With r2SCAN, we obtain for CoIr3 in P-6m2, no. 187 an electrons per atom (filled shells, Co 3d) of 7.6, a band centre from the Fermi level (filled shells, Co 3d) of -2.87 eV, an electrons per atom (filled shells, Ir 5d) of 7.9 and a band centre from the Fermi level (filled shells, Ir 5d) of -3.94 eV. With r2SCAN, we obtain for MgAgAu4Zn2 in R-3m, no. 166 a mean interband ε2 from 800 to 2500 nm of 27. With r2SCAN, we obtain for MnNiRhGe in I-4m2, no. 119 a quadrupole coupling size (Ni) of 3.25 MHz, a highest NQR line (Ni) of 1.63 MHz, a field gradient Vzz (Rh) of 0.86 ×10²¹ V/m², a field gradient's asymmetry (Rh) of 0.00, a field gradient Vzz (Ge) of -0.28 ×10²¹ V/m² and a field gradient's asymmetry (Ge) of 0.00. With r2SCAN, we obtain for Mg2RuIn in Immm, no. 71 a unscreened plasma energy of free electrons of 4.04 eV, a least unscreened plasma energy over polarisations of 2.74 eV, a lowest plasmon of 13.83 eV, a sunlight absorbed by an opaque piece of 50 %, a daylight through a 10 nm film of 36 % and a width of hyperbolic range of 0.00 eV. With r2SCAN, we obtain for Ca6Sb2ON in Fm-3m a shear modulus of 47.0 GPa, a Young's modulus of 113 GPa, a Poisson ratio of 0.20, a density of 3.83 g/cm³, a hydrostatic bulk modulus of 62.6 GPa and a universal anisotropy index of 0.10. Calculations on YAg3Co4O12 in Im-3, no. 204 with r2SCAN+U yield a shear modulus of 129 GPa, a Young's modulus of 327 GPa, a Poisson ratio of 0.27, a density of 7.24 g/cm³, a hydrostatic bulk modulus of 232 GPa and a universal anisotropy index of 0.04. Calculations on the 193Ir Mössbauer spectrum of Zr2Fe2RhIrAl2 in P-4m2, no. 115 with r2SCAN yield an isomer shift against Ir metal (Ir) of 0.80 mm/s. Calculations on Ca2Ir2ZnGe3 in Cm with r2SCAN yield a states at Fermi level with spin-orbit coupling of 0.41 per eV per atom. Calculations on CoRhSb2 in P-3m1, no. 164 with r2SCAN yield a states at the Fermi level per eV per atom of its element (Co 3d) of 0.76, a states at the Fermi level per eV per atom of its element (Rh 4d) of 0.43, a states at the Fermi level per eV per atom of its element (Sb 5s) of 0.035 and a states at the Fermi level per eV per atom of its element (Sb 5p) of 0.27. Calculations on potassium germanide in I41/acd, no. 142 with r2SCAN yield a bulk modulus of 18 GPa. With r2SCAN, we obtain for La8Ir4Pt in C2/m, no. 12 a nearest neighbours (La–Ir) of 2.82 Å and a nearest neighbours (La–Pt) of 2.94 Å. With r2SCAN+rVV10, we obtain for Cs2Sc2PaTe6 in C2/m, no. 12 a quadrupole coupling size (Sc) of 1.62 MHz and a highest NQR line (Sc) of 0.346 MHz. Calculations on Ba3O2S in P-3m1, no. 164 with r2SCAN yield a field gradient Vzz (O) of -0.08 ×10²¹ V/m², a field gradient's asymmetry (O) of 0.00, a quadrupole coupling size (O) of 0.049 MHz, a highest NQR line (O) of 0.015 MHz, a field gradient Vzz (S) of 1.44 ×10²¹ V/m² and a field gradient's asymmetry (S) of 0.00. Calculations on Ag3Zn12Ga in P4/mmm, no. 123 with r2SCAN yield an interband ε2 (0.5 eV) of 94, an interband ε2 (0.75 eV) of 109, an interband ε2 (1 eV) of 68, an interband ε2 (1.25 eV) of 38, an interband ε2 (1.5 eV) of 22 and an interband ε2 (2 eV) of 11. Calculations on Y6SiTe3S2 in C2/m, no. 12 with r2SCAN+rVV10 yield an absorption of a small sphere in water (400 to 700 nm) of 18 μm²/μm³ and an absorption of a small sphere in water (700 to 1350 nm) of 13 μm²/μm³. Calculations on YCuOSe in P4/nmm, no. 129 with r2SCAN yield an electrons per atom (filled shells, Y 4d) of 1.3, a band centre from the valence band top (filled shells, Y 4d) of -4.44 eV, an electrons per atom (filled shells, Cu 3d) of 9.8, a band centre from the valence band top (filled shells, Cu 3d) of -2.09 eV, an electrons per atom (filled shells, O 2p) of 4.9 and a band centre from the valence band top (filled shells, O 2p) of -4.11 eV. Calculations on CaSnI in R-3m, no. 166 with r2SCAN+rVV10 shifted to the HSE06 gap yield a refractive index at long wavelengths of 2.99, an electronic permittivity of 8.96, a refractive index at 589 nm of 3.86, a birefringence at long wavelengths of 0.441, a birefringence at 589 nm of 1.068 and an onset of direct absorption at 1 per μm of 1.61 eV. Calculations on La2Fe2O3S2 in I4/mmm, no. 139 with HSE06 yield a calculated least direct gap of 3.09 eV. Calculations on scandium zirconate in P1, no. 1 with r2SCAN yield a hole mass (at 11° from [110]) of 3.3 m_e, a hole mass (at 7° from c) of 8.3 m_e and a hole mass (at 8° from [1−10]) of 9.6 m_e. Calculations on SrAgGe2O6 in C2/c, no. 15 with r2SCAN yield a bulk modulus of 80 GPa. With r2SCAN+rVV10, we obtain for Rb5SbS4Br2 in Amm2, no. 38 an electron effective mass of 1.40 electron masses. With r2SCAN, we obtain for Sr2AgAu3Sn4 in P-4m2, no. 115 an interband ε2 (0.5 eV) of 65, an interband ε2 (0.75 eV) of 31, an interband ε2 (1 eV) of 20, an interband ε2 (1.25 eV) of 25, an interband ε2 (1.5 eV) of 13 and an interband ε2 (2 eV) of 9.7. With r2SCAN+rVV10, we obtain for HgTaSe2 in P-6m2 a site moments (Ta) of 0.35 μB. Calculations on chalcopyrite LiInTe2 in I-42d with r2SCAN+rVV10 shifted to the HSE06 gap yield a calculated onset above band gap of 0.08 eV, an onset of direct absorption at 10 per μm of 2.85 eV, a direct absorption at 589 nm of 0.00 per μm and an efficiency of an ideal solar cell 0.5 μm thick by direct absorption of 14.5 %.